crystal, symmetry, case, functional, bulk modulus [GPa]
orthorhombic In₄TeSe₂, "Pnnm, #58", -, r2SCAN+rVV10, 30
tetragonal LiTi₄N₄, "I4/m, #87", -, r2SCAN meta-GGA, 187
rhombohedral Ti₆CrFe₁₄AlSi₆, "R3̄, #148", -, r2SCAN meta-GGA, 248
TiNb2, P21/m, -, r2SCAN+rVV10, 155
triclinic Cu₂ZnTi₂Ta₂O₁₂, "P1, #1", -, r2SCAN+U, 163
rhombohedral RbY₄BiTe₄, "R3m, #160", -, r2SCAN+rVV10, 47
monoclinic SiC₃, "C2/m, #12", -, r2SCAN meta-GGA, 87
TlLa2I2, R-3m, -, r2SCAN meta-GGA, 14
Na2YScS4, R-3m, -, r2SCAN meta-GGA, 53
K3TaSeS3, R3c, -, r2SCAN+rVV10, 19
KMgPO4, P21, -, r2SCAN meta-GGA, 42
tetragonal BeGa₂SnN₄, "I4̄2m, #121", -, r2SCAN+rVV10, 185
Dy2MgTiO6, P21/c, -, r2SCAN+rVV10, 187
orthorhombic caesium perrhenate, -, -, r2SCAN meta-GGA, 16
alpha-Cs2MoO4, Pnma, -, r2SCAN+U, 22
trigonal Sc₂WC₃, "P3₁12, #151", -, r2SCAN meta-GGA, 221
orthorhombic WO (tungsten(II) oxide), "Cccm, #66", -, r2SCAN+U, 148
BaGe2Sb2, P42mc, -, r2SCAN meta-GGA, 40
monoclinic SnGeSe₂, "Cm, #8", -, r2SCAN meta-GGA, 32
orthorhombic Ba₂Mn₃GaAs₄, "C222, #21", -, r2SCAN meta-GGA, 47
CsCl-type VMn, -, no spin, r2SCAN meta-GGA, 261
orthorhombic Si₂P₂S, "Imm2, #44", -, r2SCAN meta-GGA, 49
triclinic GaVO₄ (gallium orthovanadate), "P1̄, #2", -, r2SCAN meta-GGA, 104
cubic TaIrSi, "F4̄3m, #216", -, r2SCAN+rVV10, 233